The point defect Bi_In in bixbyite indium(III) oxide (charge +1, spin 1/2, on the In site with 6 O at a mean 2.19 Å, about C2 symmetry, nucleus: In with 6 O at 2.11 to 2.26 Å, 3.44 Å from the atom with the most spin, mean of 2 alike) was studied in r2SCAN on HSE06 geometries, where its quadrupole coupling eQVzz/h of ¹¹⁵In equals 148 MHz and its net spin on the atom (in its Voronoi cell) equals -0.001 electrons.
The (V_Zn + W_In) complex in monoclinic IGZO [P2/m, No. 10] (Ga and Zn ordered in rows, charge 0, spin 1/2, on the In site with 6 O at a mean 2.19 Å, about C1 symmetry, nucleus: In with 6 O at 2.16 to 2.21 Å, 3.48 Å from the atom with the most spin) was studied in hybrid DFT (HSE06) (remark: sensitive to the k-mesh), where its quadrupole coupling eQVzz/h of ¹¹⁵In equals 161 MHz, its field-gradient asymmetry η equals 0.42, its net spin on the atom (in its Voronoi cell) equals 0.004 electrons, its net s spin on the atom (in its PAW sphere) equals 0.004 electrons and its net p spin on the atom (in its PAW sphere) equals 0.001 electrons.